Computed values

r2SCAN run on Al4EuPr3O12 (space group C2) finished: formation enthalpy = -3.48 eV per atom
r2SCAN run on Ir3MgB2 (space group P6/mmm) finished: calculated energy gap = 0.00 eV
r2SCAN run on Zr3Pt3ZnAl2 (space group Amm2) finished: imaginary part of the interband dielectric function at 0.5 eV = 25, imaginary part of the interband dielectric function at 0.75 eV = 30, imaginary part of the interband dielectric function at 1 eV = 26, imaginary part of the interband dielectric function at 1.25 eV = 22, imaginary part of the interband dielectric function at 1.5 eV = 24, imaginary part of the interband dielectric function at 2 eV = 31
r²SCAN+rVV10 run on Y2CaTe4 (space group P2/m) finished: elastic constant C46 = 7.0 GPa
r2SCAN run on La3CuAg2 (space group P4/mmm) finished: λ_dip (reflectance) = 570 nm, reflectance at the local minimum of the reflection spectrum = 48 %
r2SCAN run on PdHfF6 (space group P-31c) finished: effective mass of holes in the a–b plane = 35 m_0, effective hole mass along the crystallographic c axis = 21 m_0
r2SCAN run on Zn6AuTi2 (space group Cmmm) finished: total magnetic moment per atom = 0.00 μB/atom
r2SCAN run on Ba4Pt3Zn (space group Pmm2) finished: Ba 5p PDOS per atom integrated over occupied states = 6.0, centre of gravity of the occupied Ba 5p states with respect to the Fermi energy = -13.95 eV, Pt 5d PDOS per atom integrated over occupied states = 9.5, centre of gravity of the occupied Pt 5d states with respect to the Fermi energy = -2.66 eV, Zn 3d PDOS per atom integrated over occupied states = 10, centre of gravity of the occupied Zn 3d states with respect to the Fermi energy = -7.48 eV
r²SCAN shifted to the HSE06 gap run on Ra2PbCeO6 (space group R-3) finished: energy at which direct absorption first reaches 1 per micrometre = 3.76 eV, calculated onset energy in excess of the band gap E_g = 0.08 eV, energy at which direct absorption first reaches 10 per micrometre = 4.18 eV, α_direct at λ = 589 nm = 0.00 per μm, theoretical maximum power conversion efficiency of a 0.5 μm thick solar cell from direct absorption = 0.4 %
r2SCAN run on CuLa2Ge (space group P21/m) finished: La 5d partial density of states at the Fermi level per eV per La atom = 1.09, La 4f partial density of states at the Fermi level per eV per La atom = 0.087, Cu 3d partial density of states at the Fermi level per eV per Cu atom = 0.072, Ge 4s partial density of states at the Fermi level per eV per Ge atom = 0.018, Ge 4p partial density of states at the Fermi level per eV per Ge atom = 0.29
r2SCAN run on GaCr2V (space group Ama2) finished: d ln M/d ln V = 1.36, inverse volume compressibility = 104 GPa
r2SCAN run on molybdenum mononitride (MoN) (space group P63/mmc) finished: imaginary part of the interband dielectric function at 0.5 eV = 69, imaginary part of the interband dielectric function at 0.75 eV = 61, imaginary part of the interband dielectric function at 1 eV = 43, imaginary part of the interband dielectric function at 1.25 eV = 29, imaginary part of the interband dielectric function at 1.5 eV = 21, imaginary part of the interband dielectric function at 2 eV = 14